- SnSi2Ge (space group Imm2): r2SCAN mean bond length at the Ge site for 4-fold coordination 2.503 Å
- In4Pb3GeTe4 (space group Cm): r2SCAN+rVV10 mean bond length at the Ge site for 4-fold coordination 2.680 Å, mean bond length at the Pb site for 4-fold coordination 2.827 Å
- Sn2Ge3Si3 (space group Cm): r2SCAN mean bond length at the Ge site for 4-fold coordination 2.490 Å, mean bond length at the Sn site for 4-fold coordination 2.609 Å
- GeSi4 (space group C2/m): r2SCAN mean bond length at the Ge site for 4-fold coordination 2.398 Å